Computed values

Q: What does PBE give for TaSiC2 in #156 ((0001) biaxial strain, ε = -1%)?
A: The V/N is 12.2 Å³/atom.

Task: estimate the PBEsol+U result for ZnCr2O2Se2 in #8 (magnetic ordering: ferromagnetic).
Answer: maximum site-projected spin moment 3.123 μB